Calculated properties

r2SCAN+rVV10 predicts that a surface O atom (bonded to H and 2 Al, and to Al of the adsorbate; level with the adsorbate-free surface's top heavy atom) beside the adsorbed product of the step O-AlMe(OiPr)* + H2O → O-Al(OH)(OiPr)* + CH4 (earlier: AlMe2(OiPr) monomer binds at O-H and loses Me as CH4) on hydroxylated (0001) surface of α-Al₂O₃ with a bridging OH density of 15.3 nm⁻² (coverage 0.73 per nm²) (remark: the product may have lower forms) has a bond length O-H of 0.97 Å, a shortest bond length O-Al of 1.86 Å, a longest bond length O-Al of 2.00 Å and a bond length O-Al (to the adsorbate) of 2.06 Å.